DFT results

rev-vdW-DF2 gives the surface step CH₃CN* + O* → CH₂CN* + OH* on the (110) face of molybdenum (remark: not checked against measurements) a reaction energy E_rxn, non-interacting separate adsorbates of 1.34 eV.